{"compound": "TlK2Cl3", "space_group": "Immm", "system": "(100) in-plane biaxial strain of +1%", "method": "DFT-PBEsol", "strain energy Es [meV/atom]": 0.638, "average of the two in-plane principal stresses (tension taken as positive) [GPa]": 0.326}